MACE-MPA-0 (machine-learned potential) run on NbRuAu (space group Cmcm), (100) surface, 4.6 Å film finished: surface formation energy = 1.76 J m⁻²
HSE run on ordered Hf₀.₅Zr₀.₅Ga₃ (space group P4/mmm), Sn(Ga) defect (next to 8 Ga and 4 Hf), on 1 of 24 sublattice sites (remark: doubtful) finished: ΔE_sub = 1.12 eV
r²SCAN+SOC run on ordered In₀.₇₅Al₀.₂₅Sb (space group Cm), Si(Sb) defect (site 7 of 8), on 1 of 16 sublattice sites (remark: doubtful: it includes the strain energy of another functional's geometry) finished: ΔE_sub = 1.13 eV
HSE run on Mg₆TiO₈ (space group Fm3̄m), Na(Mg) defect, on 1 of 24 sublattice sites finished: ΔE_sub = 5.31 eV
HSE run on La4Ni3Sb8 (space group Fmm2), neutral Ni vacancy (site 1 of 2), 30-atom cell, from the pure elements (remark: doubtful: it includes the strain energy of another functional's geometry) finished: E_form = 0.61 eV
rVV10 run on ordered WTe₀.₂₅S₁.₇₅ (space group Pm) finished: ΔH_f = -0.66 eV per atom
DFT-LDA run on Sc₂BiSbO₈(010) slab (space group Cmmm), slab thickness = 10.4 Å (remark: doubtful: it includes the strain energy of another functional's geometry) finished: surface formation energy = 0.84 J m⁻²
r²SCAN+SOC run on SrHfZr₂N₄ (space group R3m), V(Sr)[0] defect, 32-atom simulation cell finished: density of states within about 0.4 eV of the Fermi energy = 0.212 states/eV per atom
CAM-B3LYP run on β-Ge3N4 (space group P63/m) finished: theoretical maximum gap around the Fermi energy = 6.961 eV, theoretical gap between the highest occupied and lowest unoccupied levels = 6.961 eV
r²SCAN+D3(BJ) run on V2OF4 (space group P-1), neutral F vacancy (3-fold site), 28-atom cell, from the pure elements finished: E_form = 6.19 eV
r²SCAN run on CaAu₂In₂ (space group P1̄) finished: density of states within about 0.4 eV of the Fermi energy = 0.294 states/eV per atom
DD-RSH-CAM run on Na₂MnGeO₄ (space group Pc), V(Mn)[0] defect, 32-atom simulation cell (remark: doubtful) finished: theoretical maximum gap around the Fermi energy = 4.851 eV
GGA-PBEsol run on V₃C (space group Cmcm) finished: lowest optical phonon frequency at Γ (imaginary shown as negative) = 201.1 1/cm
GGA-PBEsol run on SrGaAlS4 (space group P4/nbm), (101) surface, 9.2 Å film finished: electron affinity (EA) = 3.57 eV
r²SCAN+rVV10 run on ZrRhPdAl(100) slab (space group I4̄m2), slab thickness = 8.3 Å (remark: doubtful: it includes the strain energy of another functional's geometry) finished: surface formation energy = 2.06 J m⁻²
r²SCAN+SOC run on LaScPd₆ (space group P4/mmm), Sc(La)[0] defect, 32-atom supercell, referenced to the pure elements finished: E_form = -0.10 eV
r²SCAN+D3(BJ) run on calcium-intercalated graphite (CaC₆), (101̄0)-oriented surface, slab thickness = 6.2 Å finished: theoretical bandgap = 0.00 eV [measured: bulk CaC6 (R-3m): band gap = 0 eV (a metal, no gap)]
HISS run on LuTeH(112̄0) slab (space group P6̄m2), slab thickness = 7.7 Å finished: theoretical bandgap = 2.45 eV
DFT-LDA run on ZrGe₃S₂Se₆ (space group P1) finished: density of states within about 0.4 eV of the Fermi energy = 0.387 states/eV per atom
HISS run on GdFe2B2 (space group I4/mmm), (100) surface, 3.6 Å film finished: workfunction = 2.80 eV
r²SCAN run on NbVC (space group P3m1), neutral Nb-on-V antisite (site 2 of 3), 36-atom cell finished: density of states within about 0.4 eV of the Fermi energy = 0.516 states/eV per atom
EAM (force field) run on Ti2Cu3Al (space group P63/mmc), (10-10) surface, 8.5 Å film finished: surface formation energy = 1.55 J m⁻²
r²SCAN+rVV10+SOC run on 14H-PbI₂, nanosheet, 3L finished: cleavage energy = 0.20 J m⁻²
DFT-LDA run on TaW₃Se₈ (space group Imm2), Ta(W)[0] defect (site 2 of 2), 24-atom supercell, referenced to the pure elements (remark: doubtful: it includes the strain energy of another functional's geometry) finished: E_form = -0.77 eV
r²SCAN run on CaLa₂Pt₂ (space group P4/mbm) finished: a = 8.040 Å, unit cell dimension c = 4.107 Å
HSE run on Zr₃InB (space group Pm3̄m) finished: density of states within about 0.4 eV of the Fermi energy = 0.420 states/eV per atom, G_Hill = 91.45 GPa, Hill-averaged Young's modulus = 220.0 GPa, elastic constant C11 = 280.4 GPa, elastic constant C12 = 44.83 GPa, elastic constant C44 = 77.15 GPa
EAM (force field) run on FePt2 (space group I4/mmm), (001) surface, 11.3 Å film finished: surface formation energy = 2.61 J m⁻²
HSE run on ordered Sc₀.₅Ga₀.₅N (space group R3̄m) finished: theoretical bandgap = 2.62 eV
HSE run on Ba₃IrO₆(010) slab (space group C2/m), slab thickness = 12.0 Å (remark: not the ground state) finished: electron affinity (EA) = 3.14 eV
PBE0 run on Sc3Ga2Al3P8 (space group Cmm2), neutral Sc vacancy (site 2 of 2), 32-atom cell (remark: doubtful: the cell, or its vacuum, may be too small for this result) finished: theoretical maximum gap around the Fermi energy = 0.747 eV, theoretical gap between the highest occupied and lowest unoccupied levels = 0.000 eV, total spin magnetic moment of the cell = 0.000 μ_B, max. atomic spin moment m_s = 0.000 μ_B
r²SCAN-L run on NbPt₅Pd₂ (space group I4/mmm), Ta(Nb) defect, on 1 of 5 sublattice sites finished: ΔE_sub = -0.22 eV
HSE run on BaScO₃ (space group Pm3̄m), Hf(Sc) defect, on 1 of 8 sublattice sites finished: density of states within about 0.4 eV of the Fermi energy = 0.740 states/eV per atom